GGA-PBEsol gives trigonal Ti6AlAs2 (P31m) a N(E) within ~0.4 eV of E_F of 0.621 states/eV per atom.

RS-DDH predicts that Ta replacing Zn (site 3 of 3) in 6H-zinc sulphide (sublattice concentration 1/18) (remark: doubtful: the moment doesn't fit the electron count, so bands are partly filled on this k-mesh) has a calculated maximum gap around the Fermi energy of 1.742 eV, a calculated energy of the lowest unoccupied state relative to the highest occupied state of 0.000 eV, a net spin magnetic moment per cell of 1.5 Bohr magnetons and a maximum spin magnetic moment on a single atom of 0.895 Bohr magnetons. In experiments on undoped ZnS (6H, P63mc), the band gap is 3.84 eV.

PET-MAD-S 1.6 (machine-learned potential) gives orthorhombic CaH2F4 (Fddd) an atomic volume of 11 Å^3/atom.

PET-OMat-S (machine-learned potential) gives orthorhombic MoNi2Si3 (Pmc2_1) a bulk modulus B of 178 GPa.

LAK gives monoclinic InAl4As4Sb (Cm) a harmonic average of the effective mass of holes over crystal directions of 0.274 m0.

rVV10 gives a (010)-oriented surface of orthorhombic Co4Ni (Immm) (film thickness 7.0 Å) a work function of 5.0 eV.

r2SCAN+rVV10 gives Ru replacing Co (site 1 of 5) in tetragonal Fe3Co5 (P4mm) (sublattice concentration 1/20) a N(E) within ~0.4 eV of E_F of 0.655 states/eV per atom, a DOS spin polarization near E_F of -57.54 %, a net spin magnetic moment per cell of 71.12 Bohr magnetons and a maximum spin magnetic moment on a single atom of 3.033 Bohr magnetons.

GGA-PBEsol predicts that monoclinic In5NP3As (Cm) has an atomic volume of 24 Å^3/atom.